monoclinic hafnium oxide, V_O–N_O pair, at O sites with 4 Hf neighbors (average 2.20 Å) and 3 Hf neighbors (average 2.08 Å), spin moment 1 μB in the 0 charge state and 0 μB in the -1 charge state, with the -1 charge state in a metastable structure | DD-r²SCAN (remark: the host also self-traps holes; such values missed their lab check) | vertical luminescence energy for valence-band hole capture, initial defect charge -1: 3.98 eV | vertical excitation energy from the VBM to the defect level, initial charge state 0: 6.01 eV